InAl3PAs3(11-20) slab (P3m1), slab thickness = 10.1 Å | LDA | ionization potential: 5.3 eV
Pd14InSb (P4/mmm), neutral missing Pd atom (site 2 of 5), 32-atom cell, chemical potentials of the pure elements | r2SCAN | defect formation energy: 1.3 eV
MgLa4Cu(110) slab (P4/mmm), slab thickness = 10.4 Å | r2SCAN | work function: 2.9 eV
kesterite Cu2ZnGeS4, In-on-Cu substitution (site 1 of 2), 1/8 substitution | PBEsol | substitution energy: 1.7 eV
Sc3Se (Cmcm) | TM | density of states within about 0.4 eV of the Fermi level: 1.000 states/eV per atom
AgAl (P-3) | PBEsol | density of states within about 0.4 eV of the Fermi level: 0.228 states/eV per atom
Pb5Se2Te3 (R-3m), (11-20) surface, 8.9 Å film | r2SCAN | surface energy: 0.3 J/m²
Ti6Ir7Al16 (Fm-3m) | MACE-MPA-0 (machine-learned potential) | energy of formation: -0.8 eV per atom
Al8C3N4 (R-3m), H-on-N substitution (site 2 of 2), 1/12 substitution | PBEsol | substitution energy: 4.6 eV
NaAcTe2 (R-3m), neutral Ac self-interstitial, 28-atom supercell | HSEsol | largest spin moment on one atom: 0.246 μB
Y2Fe3Al (R-3m), neutral Y vacancy, 24-atom cell | r2SCAN | mean outward shift of the defect site's first shell of neighbours: -0.016 Å | largest shift of a host atom: 1.105 Å
CoPtNi3(11-20) slab (R3m), slab thickness = 6.4 Å | HSEsol | density of states within about 0.2 eV of the Fermi level: 0.214 states/eV per atom | spin polarisation near the Fermi level: 21.49 % | largest spin moment on one atom: 2.222 μB
In3Bi3SeS7 (Cm) | LDA | density of states within about 0.4 eV of the Fermi level: 0.231 states/eV per atom
Fe5Pt2Pd2Ni(110) slab (P4mm), slab thickness = 3.7 Å | r2SCAN | work function: 4.7 eV
Pb2Cd2S3Te (Cm) | r²SCAN+SOC (remark: doubtful: it includes the strain energy of another functional's geometry) | energy of formation: -0.6 eV per atom
Na2CaSnBr6 (R3) | revTPSS | calculated widest gap near the Fermi level: 3.594 eV | calculated gap between filled and empty levels: 3.594 eV
Mg3V2O8 (Cmce), Co substituting for V, 1 in 4 | SCAN (remark: doubtful: it includes the strain energy of another functional's geometry) | substitution energy: 7.8 eV
SrAgCu2Sb2 (P-3m1), (10-10) surface, 3.8 Å film | WC (remark: doubtful) | work function: 4.0 eV
Y4As3Sb (Cmmm), Te substituting for Sb, 1 in 4 | mBEEF | density of states within about 0.4 eV of the Fermi level: 0.114 states/eV per atom
BaSrPtZn (R3m) | SevenNet-0 (machine-learned potential) | volume: 37 Å³ per atom
MgPdNiO4 (Imma) | HSE06 | density of states within about 0.4 eV of the Fermi level: 0.001 states/eV per atom | largest spin moment on one atom: 1.732 μB
Pd2Ni2Zn3 (R-3m), (10-11) surface, 10.5 Å film | r²SCAN+rVV10 | density of states within about 0.2 eV of the Fermi level: 0.473 states/eV per atom
ZrCr2Al4 (I4/mmm) | r²SCAN-L (remark: doubtful: it includes the strain energy of another functional's geometry) | energy of formation: -0.3 eV per atom
YPtAu2(100) slab (I4/mmm), slab thickness = 8.1 Å | SevenNet-0 (machine-learned potential) | surface energy: 1.0 J/m²